Computed values

[DFT-PBEsol] CdGaAlSe3Te (P1): formation energy = -0.59 eV/atom